Calculated properties

orthorhombic N3TaZn2 (space group Cmc21) (element: N, hole: whole) was studied in r²SCAN, with a whole hole, where its first inflection of the N K edge with a whole hole equals 397.9 eV, its first peak of the N K edge with a whole hole equals 400.1 eV, its cross-section at the first peak of the N K edge with a whole hole equals 1.792 Mb and its tallest peak of the N K edge with a whole hole equals 400.1 eV. Within r²SCAN, with a whole hole, orthorhombic InMg2N4Sb (space group Pmn21) (element: N, hole: whole) is found to have a first inflection of the N K edge with a whole hole of 397.5 eV, a first peak of the N K edge with a whole hole of 400.4 eV, a cross-section at the first peak of the N K edge with a whole hole of 1.461 Mb and a tallest peak of the N K edge with a whole hole of 400.4 eV. Within r²SCAN, with a whole hole, tetragonal Ga2MgN4Sn (space group I-42m) (element: N, hole: whole) is found to have a first inflection of the N K edge with a whole hole of 398.0 eV, a first peak of the N K edge with a whole hole of 400.5 eV, a cross-section at the first peak of the N K edge with a whole hole of 1.650 Mb and a tallest peak of the N K edge with a whole hole of 400.5 eV.